DD-PBE0 on HSE06 geometries gives Mg on Si's site next to a vacancy of N in beta-Si3N4 (P63/m) (charge 0, spin 1/2, on the N site with 3 Si at a mean 1.73 Å, about Cs symmetry, nucleus: N with 3 Si at 1.69 to 1.76 Å, 1.69 Å from the atom with the most spin, mean of 2 alike) (remark: this charge is never the stable one) a ¹⁴N isotropic hyperfine coupling constant of 5.32 MHz, a dipolar hyperfine coupling T of ¹⁴N (A∥ = A_iso + 2T) of 1.57 MHz, a ¹⁴N nuclear quadrupole coupling constant of -2.31 MHz and a Voronoi spin population of the atom of 0.028 electrons.